Simulation summary

BaZrO3 [I4/mcm] was studied in r2SCAN, where its density equals 6.18 g/cm³, its energy above competing phases equals -52 meV/atom and its cohesive energy equals 6.85 eV/atom. In the lab, BaZrO3 (cubic perovskite, Pm-3m) shows a density of 6.23 g/cm³ (theoretical density).